Computed values

| compound | system | method | remark | result |
|---|---|---|---|---|
| gallium mononitride (GaN) | vacancy-Ge pair (VGa–GeGa), spin-polarized, total moment 1 μB at charge state -1 and 0 μB at charge state -2 | HISS | this method missed its lab check | (-1/-2) defect level above the top of the valence band 2.31 eV; (-1/-2) defect level below the bottom of the conduction band 1.74 eV |
| amorphous SiO₂ with a surface OH density of 4.1 nm⁻² | band of the Si-O stretch of OH bonded to Si (mixed with the motion of the slab's own bonds; bend of OH bonded to Si; the higher in wavenumber of 2 such; one mode per cell) at the reacting site after the step O-H* + O-Si(nPr)Cl2* → (O)2Si(nPr)Cl* + HCl (earlier: Si(nPr)Cl3 binds at O-H and loses Cl as HCl), cell area 1.5 nm² | GGA-PBEsol | not checked against measurements; one small patch, and a learned potential made the glass; the product may have lower forms | IR band intensity per simulation cell (electric field along the surface normal) 140 km/mol |
| gas-phase proton-transfer ligand exchange between MoOF₄ and (CH₃)₂NNH₂ forming MoO(CH₃N(CH₃)NH)F₃ + HF | - | transition-state theory with Eckart tunneling on ωB97M-V//ωB97X-D3(BJ) | this method missed its lab check on rates; overstated, as the saddle lies below the reactants | log10 of the reaction efficiency k/k_coll at 100 °C in the high-pressure limit -3.2; log10 of the reaction efficiency k/k_coll at 200 °C in the high-pressure limit -3.9; log10 of the reaction efficiency k/k_coll at 300 °C in the high-pressure limit -4.2; log10 of the reaction efficiency k/k_coll at 400 °C in the high-pressure limit -4.5 |
| Si-C bond-breaking step in the wet etch of Si(OSiH₃)(OH)₂-CH₃ (cluster model of an organosilicate low-k dielectric) by aqueous OH⁻ with N(CH₃)₄⁺ | with 3 extra water molecules treated explicitly, 1 mol L⁻¹ preassembled etchant, via an associative pathway | LC-ωPBE-D3(BJ)/SMD//B3LYP-D4 | this method missed its lab check; B3LYP-D4 and ωB97M-V disagree, so the saddle may be misplaced | Δ‡G at 25 °C (greatest increase from the reactants or any preceding local minimum) 142.2 kJ mol⁻¹; log10(k_Eyring/s⁻¹) per bond at 25 °C with 1 mol/L pre-associated etchant -12.1 |